DFT results

RPA@PBEsol run on Heusler NbCo2Al (remark: doubtful: it includes the strain energy of another functional's geometry) finished: heat of formation = -0.38 eV/atom
DFT-HSE06 run on InGa3SbAs3 in #6 finished: heat of formation = -0.36 eV/atom